Computed values

| Compound | Case | Functional | Remark | Energy of mixing from WTe2 and WSe2 as such sheets [meV/atom] |
|---|---|---|---|---|
| ordered WTe₀.₂₅Se₁.₇₅ | 2D sheet | PET-OMAD-S+D3(BJ) (machine-learned potential) | doubtful: the cell and its end members may not have kept one structure | 2.785 |
| ordered WTe₀.₇₅Se₁.₂₅ | 2D sheet | Stillinger-Weber (force field) | doubtful: the cell and its end members may not have kept one structure | 25.92 |
| W4Te5Se3 | sheet | DFT (PBE) | doubtful: it includes the strain energy of another functional's geometry | 11.26 |